Simulation summary

[ωB97X-D3(BJ)] gaseous Ga(NEt2)3⁻, doublet, anion of: tris(diethylamido)gallium: Ga-N distance (center to ligand) = 1.946 Å, smallest N-Ga-N angle = 104 degrees, largest N-Ga-N angle = 112 degrees
[ωB97M-V//ωB97X-D3(BJ)] gas-phase dissociation GaMe2Ph⁻ → GaMePh + CH3⁻ (remark: not checked against measurements): dissociation energy at 0 K = 3.30 eV
[LAK + Boltzmann transport with a constant relaxation time] Pd₂Si₂Y (I4/mmm, #139), r2SCAN structure (remark: the same calculation in r2SCAN missed its lab check on Hall coefficients for a constant mean free path): ordinary weak-field Hall coefficient at 295 K (negative if electron-like) (field along a) = 0.871 ×10⁻¹⁰ m³/C, ordinary weak-field Hall coefficient at 295 K (negative if electron-like) (field along c) = -1.09 ×10⁻¹⁰ m³/C, ordinary weak-field Hall coefficient at 295 K (negative if electron-like) (averaged over directions) = 0.218 ×10⁻¹⁰ m³/C
[scalar-relativistic Hartree-Fock] isolated Ti⁰–Sb⁰ atom pair, lowest electronic state found, head-on collision, by centre-of-mass energy (remark: not checked against measurements): distance of closest approach (at 1 eV) = 2.336 Å, distance of closest approach (at 3 eV) = 2.103 Å, distance of closest approach (at 10 eV) = 1.768 Å, distance of closest approach (at 30 eV) = 1.467 Å, distance of closest approach (at 100 eV) = 1.147 Å, distance of closest approach (at 300 eV) = 0.861 Å
[r²SCAN ΔSCF on r²SCAN+rVV10 geometries] OH- and H-passivated Si(100)-2×1 (one of each per dimer, OH lining one side of the row and H the other), In atom (bonded to 3 C, and to O of the surface) of intact adsorbed InMe3, coverage 0.85 per nm² (remark: not checked against measurements): core-level In 3d5/2 binding-energy shift (relative to In bonded to 3 C in gaseous InMe3) = -2.08 eV, initial-state part of the In 3d5/2 shift (relative to In bonded to 3 C in gaseous InMe3) = -0.72 eV, final-state (screening) part of the In 3d5/2 shift (relative to In bonded to 3 C in gaseous InMe3) = -1.36 eV
[r²SCAN+rVV10 + harmonic transition-state theory on rescaled r²SCAN geometries and vibrations] Ti (P6₃/mmc, #194), C interstitial migration, in the slowest direction, along [001] (remark: the same calculation in r2SCAN missed its lab check on diffusivities): log10 of the diffusivity in m²/s (100 °C) = -34.6, log10 of the diffusivity in m²/s (400 °C) = -21.8, log10 of the diffusivity in m²/s (800 °C) = -15.8, activation energy of diffusion (Arrhenius slope at 400 °C) = 2.13 eV, log10 of the diffusion prefactor D0 in m²/s (400 °C) = -5.8
[rev-vdW-DF2] AlH₃Cl(ads) on Ru(0001) (remark: this method missed its lab check): formation energy (against Al(s), HCl(g) and H2(g)) = -4.38 eV
[LAK on r²SCAN geometries] amorphous InGaZnO₄ quenched at 3 K/ps, O atom (bonded to 1 In, 1 Ga and 2 Zn; 3.62 Å from the defect) at interstitial H (charge +1; as a hydroxyl; nearest metals Zn at 2.4 Å, Zn at 2.5 Å, In at 2.6 Å, In at 2.8 Å and Ga at 3.3 Å) (remark: such values missed their lab check; a learned potential made the glass): quadrupole coupling C_Q of ¹⁷O = 2.93 MHz
[r²SCAN+rVV10] unsupported (100) nanosheet comprising 6 cationic layers of m-Hf₀.₅Zr₀.₅O₂ (P21/c), Hf and Zr in alternate planes, in-plane lattice relaxed, with areas as cut, bare (remark: the same calculation in HSE06 missed its lab check; the k-mesh can miss a band edge): ionisation energy (from the bulk band edge, mean of both faces) = 7.84 eV
[DFT (r2SCAN)] single Cl atom inserted into amorphous WN, in one cell, at the highest saddle of the easiest endless path, with nearby atoms W 2.18, N 2.28, W 2.41, W 2.68 Å away, without zero-point energy (remark: not checked against measurements; for H in metallic glasses such barriers are mostly above the measured ones; a learned potential made the glass): activation energy of permeation (per atom, from Cl2 gas) = 4.99 eV
[HSE06 on r²SCAN geometries] AsIn (F4̄3m, #216), antiphase boundary with (110) as its boundary plane, after sliding sideways from the ideal structure, under 3% compressive strain along the plane's normal, counting the work against that constant stress, repeated every 30 Å (remark: not checked against measurements; the cell has little or no gap): computed band gap without the fault = 0.369 eV
[LAK on r²SCAN geometries] amorphous InGaZnO_x (In/Ga/Zn molar ratio 3/2/1), O atom (bonded to 2 In, 1 Ga and 1 Zn; 2.43 Å from the defect) at an O vacancy holding one H (charge -1; as H on metal; the missing O was bonded to 2 In and 2 Ga; nearest metals In at 2.0 Å, In at 2.3 Å, Ga at 2.3 Å, Ga at 2.3 Å and In at 2.9 Å) (remark: such values missed their lab check; a learned potential made the glass; it may ionize in a larger cell; metals trap two of the electrons, and in HSE06 such forms are almost never as stable as charge +1): quadrupole coupling C_Q of ¹⁷O = -2.98 MHz
[ωB97M-V/SMD//B3LYP-D4 with 12 explicit outer waters] formation of [Cu(H₂PO₄)(H₂O)₄]⁺ from [Cu(H₂O)₆]²⁺ and H₂PO₄⁻ with release of 2 H₂O in aqueous solution, ligand, in any protonation state: phosphate (remark: this method missed its lab check; the method's mean absolute error on like measurements is 1.8 log units): log10 of the binding constant at 25 °C = 0.7, standard Gibbs energy of reaction at 25 °C = -3.7 kJ/mol
[rev-vdW-DF2] CH₃C adsorbed on the Si-terminated TaSi₂(101̄2) surface (remark: this method missed its lab check): formation energy (against CH4(g) and H2(g)) = 1.31 eV
[DFT (LDA)] perovskite CdSnO3, stress-free, space group Pnma, pseudocubic axes a ≤ b ≤ c (remark: not checked against measurements): mean bond angle at the anions that join octahedra = 141.9 degrees, largest deviation of a cell angle from 90° = 1.3 degrees
[transition-state theory with Eckart tunneling on PW6B95-D3(BJ)//ωB97X-D3(BJ)] gas-phase reaction Si(CH3)3(N(CH3)2) + Si(NH2)4 → Si(CH3)3(NHSi(NH2)3) + HN(CH3)2, second reactant: a molecular model of an amino group; surface modeled: silicon nitride (remark: not checked against measurements): log10 of the rate constant in cm³ molecule⁻¹ s⁻¹ (100 °C, high-pressure limit) = -34.3, log10 of the rate constant in cm³ molecule⁻¹ s⁻¹ (200 °C, high-pressure limit) = -30.5, log10 of the rate constant in cm³ molecule⁻¹ s⁻¹ (300 °C, high-pressure limit) = -28.0, log10 of the rate constant in cm³ molecule⁻¹ s⁻¹ (400 °C, high-pressure limit) = -26.2
[HSE06 on r²SCAN+rVV10 geometries] 2H-WS₂ (space group P63/mmc) with Ta replacing 3.12% of the W atoms (5.7×10²⁰ cm⁻³), bulk layered crystal, periodic array of neutral dopants, at the undoped r2SCAN+rVV10 lattice, no spin-orbit coupling (remark: this method missed its lab check): optical effective mass along c (undoped host with as many holes in rigid bands) = 0.861 m_e, optical effective mass perpendicular to c (undoped host with as many holes in rigid bands) = 0.659 m_e
[DFT (r2SCAN)] amorphous In-Ga-Zn oxide (In:Ga:Zn = 4:1:1), O atom (neighbours Ga at 1.86 Å (which has 4 O), Ga at 1.90 Å (4 O), In at 2.19 Å (5 O); 2.61 Å from the defect) at interstitial H (charge -1; as H on metal; nearest metals Zn at 1.7 Å, Ga at 1.7 Å, Zn at 2.3 Å, Zn at 2.7 Å and Ga at 3.1 Å) (remark: such values missed their lab check; a learned potential made the glass; usually not the lowest form at this charge): quadrupole coupling C_Q of ¹⁷O = 5.81 MHz, field-gradient asymmetry η = 0.15
[ωB97M-V//ωB97X-D3(BJ)] gas-phase dissociative ionization e⁻ + TiCl3(NEtMe) → TiCl2(NEtMe) + Cl⁺ + 2 e⁻ (remark: not checked against measurements): thermochemical threshold energy at 0 K = 16.96 eV
[harmonic transition-state theory on r²SCAN+rVV10//rev-vdW-DF2] cyclo[C(CH₂CH₃)CH₂CH₂CH₂CH₂]* + * → cyclo[C(CH₂CH₃)CH₂CH₂CH₂CH]* + H* on IrAl(110) (Al/Ir-terminated) (remark: the same calculation in rev-vdW-DF2 missed its lab check on barriers): log10 of the forward rate constant in s⁻¹ (200 °C) = 9.0, log10 of the forward rate constant in s⁻¹ (300 °C) = 9.7, log10 of the forward rate constant in s⁻¹ (400 °C) = 10.2, log10 of the backward rate constant in s⁻¹ (300 °C, per site at unit coverages) = 0.0
[DFT (r2SCAN)] Sc/Nb co-doped tetragonal Hf₀.₅Zr₀.₅O₂ (P42/nmc) with 12.5% Sc and 12.5% Nb on the cation sites, stress-free, one quasi-random Hf12Zr12Sc4Nb4O64 cell (remark: not checked against measurements): computed band gap (counting any defect levels) = 3.77 eV
[HSE06 on r²SCAN geometries] non-crystalline In-Zn oxide of metal composition In:Zn = 2:1, O atom (bonded to 3 In; 1.90 Å from the defect) at interstitial H (charge -1; as a hydroxyl; nearest metals In at 2.5 Å, In at 2.8 Å, In at 2.8 Å, In at 3.1 Å and In at 3.4 Å) (remark: such values missed their lab check; a learned potential made the glass; metals trap two of the electrons, and in HSE06 such forms are almost never as stable as charge +1; includes a lasting rearrangement of the glass): quadrupole coupling C_Q of ¹⁷O = 4.19 MHz
[r²SCAN+rVV10] a-Al₂O₃ with an OH site density of 7.2 sites/nm², reaction [C5H7O2]* + MoCl5 → Cl* + [C5H7O2]MoCl4* at a full inhibitor layer of acetylacetone (enol) (bound by Hacac + OH* → C5H7O2* + H2O; 3.6 per nm²), less one molecule per cell,, 1.11 nm² cell (remark: not checked against measurements; an unconfirmed saddle; one patch of a glass that a learned potential made; the slab has a lower form): transition-state energy (relative to the separated reactants) = 0.85 eV, activation barrier (from the adsorbed state) = 1.60 eV
[r²SCAN+rVV10//rev-vdW-DF2] SiCl₃F adsorbed on the Si-terminated Mo₅Si₃(110) surface (remark: the same calculation in rev-vdW-DF2 missed its lab check): adsorption energy (negative if bound) = -0.41 eV, formation energy (against HF(g), SiH4(g), HCl(g) and H2(g)) = -4.27 eV